Simulation summary

RPBE gives Mn<sub>2</sub>FeAl (112) (Imm2) (remark: on the first side of (112), next to Al, Fe and Mn) an energy of N2's fragments side by side in RPBE of -1.21 eV.